Computed values

CrFeIr2 [Pmm2, orthorhombic], superlattice with a 1 + 1 repeat | TM | electronic density of states near the Fermi level (within about 0.4 eV): 0.936 states/eV per atom
A15 V3Sn [Pm-3n, cubic] | DFT (PBEsol) | electronic density of states near the Fermi level (within about 0.4 eV): 1.378 states/eV per atom
FeCoNi2 [P4/mmm, tetragonal] | MACE-MPA-0 (machine-learned potential) | bulk modulus K: 199 GPa
L10 VIr [P4/mmm] | DFT (PBEsol) | electronic density of states near the Fermi level (within about 0.4 eV): 1.074 states/eV per atom
MgCdTe2 [P-6m2, hexagonal], superlattice with a 4 + 4 repeat | PET-OMat-S (machine-learned potential) | cell volume per atom: 28.0 Å3/atom
V2Co3Rh3 [R-3m], 1 + 1 superlattice | SevenNet-l3i5 (machine-learned potential) | cell volume per atom: 12.7 Å3/atom
alpha-silver gallium oxide [R-3m, rhombohedral] | r2SCAN meta-GGA | theoretical bandgap energy: 1.10 eV [experiment: band gap 2.38 eV (α, delafossite)]
CoRuCuAl2 [Pmn2_1, orthorhombic], superlattice with a 2 + 2 repeat | r²SCAN+rVV10 | magnetic moment per atom: 0.17 Bohr magnetons per atom